| Compound | Space group | System | experimental value | Method | Result |
|---|---|---|---|---|---|
| chalcopyrite magnesium germanium phosphide | - | - | MgGeP2 (sphalerite, F-43m): band gap 2.0 eV | LC-ωPBE+SOC | calculated minimum vertical band gap 6.316 eV |
| SiGe9 | #8 | - | - | HSE06 hybrid DFT | calculated minimum vertical band gap 1.033 eV; m_h* (harmonic average over directions) 0.093 m₀ |
| Al6P5As | #21 | ε_[010] = +1.6%, uniaxial | - | BEEF-vdW | calculated minimum vertical band gap 1.731 eV |
| BiTeF | P3m1 | +0.8% uniaxial strain along [11-20] | - | r2SCAN0 | calculated minimum vertical band gap 2.466 eV |
| RbCdBiI6 | P312 | at 6 GPa | - | HSE06 hybrid DFT | calculated minimum vertical band gap 3.254 eV |
| Mg4ZnO5 | I4/mmm | - | - | TASK | calculated minimum vertical band gap 5.633 eV |
| 3R-tungsten disulfide | - | ε_[1-100] = -0.8%, uniaxial | unstrained WS2 (3R, R3m): smallest direct gap 2.06 eV (77 K, A exciton transition energy, exciton binding not added) | DD-RSH-CAM | calculated minimum vertical band gap 2.544 eV |
| AlZn2CuS4 | #82 | - | - | TASK | calculated minimum vertical band gap 2.973 eV |